Relaxed structures from a DFT study of perovskite KNbO3; (111) film at -2% biaxial strain

They can include metastable forms, forms that only their symmetry keeps from distorting, and reference structures, such as a clean host or a free molecule. Many lattices were held, and may come from another functional. Learned potentials proposed many of the starting structures, and made any amorphous part.

A crystal, started in the perovskite structure (KNbO3), loosely relaxed in PBEsol while clamped as a (111) film:
{"group": "Cm", "cell": {"a": 5.657, "b": 5.55, "c": 7.966, "beta": 91.93}, "sites": [["K", "2a", 0.49, 0.5, 0.0019], ["K", "2a", 0.493, 0.5, 0.5013], ["Nb", "2a", 0.0034, 0.5, 0.2574], ["Nb", "2a", 0.4787, 0, 0.7569], ["O", "2a", 0.4931, 0, 0.9942], ["O", "2a", 0.4936, 0, 0.4941], ["O", "4b", 0.2384, 0.2487, 0.2439], ["O", "4b", 0.2468, 0.252, 0.743]]}

A crystal, started in the perovskite structure (KNbO3), relaxed in PBEsol while clamped as a (111) film:
{"group": "R3m", "cell": {"a": 5.55, "c": 7.04}, "sites": [["K", "3a", 0, 0, 0.006], ["Nb", "3a", 0, 0, 0.5152], ["O", "9b", 0.0015, 0.5008, 0.9922]]}

A crystal, started in the perovskite structure (KNbO3), relaxed in r2SCAN+rVV10 while clamped as a (111) film:
{"group": "R3m", "cell": {"a": 5.553, "c": 7.042}, "sites": [["K", "3a", 0, 0, 0.0057], ["Nb", "3a", 0, 0, 0.5159], ["O", "9b", 0.0012, 0.5006, 0.9923]]}

A crystal, started in the perovskite structure (KNbO3), relaxed in LDA while clamped as a (111) film:
{"group": "Cm", "cell": {"a": 5.633, "b": 5.494, "c": 3.933, "beta": 91.98}, "sites": [["K", "2a", 0.0053, 0, 0.9973], ["Nb", "2a", 0.0117, 0.5, 0.4913], ["O", "2a", 0.4927, 0, 0.0057], ["O", "4b", 0.2445, 0.2481, 0.5093]]}
